First-principles data

We ran PET-MAD-S 1.6 (machine-learned potential) on TaW$_3$Si$_3$Ge in No. 25 and found that its atomic volume is 15 Å³ per atom.
When a neutral F interstitial in InAlNSb in R3m (28-atom cell, from the pure elements) is calculated with PET-MAD-S 1.6 (machine-learned potential), the formation energy is -3.2 eV.
When the point defect Ga$_{\mathrm{Si}}$ (site 5 of 5) in SiC in No. 8 (1 in 15) is calculated with DFT (r2SCAN), the a is 10.49 Å, the cell length b is 3.045 Å, the c is 7.788 Å, the mean dopant-site bond length (CN = 3) is 2.001 Å and the relative variation of the volume per atom is 1.452 %.
When the (110) face of Ba$_2$InBi in No. 38 (7.2 Å film) is calculated with DFT-PBE, the ionization energy is 2.8 eV.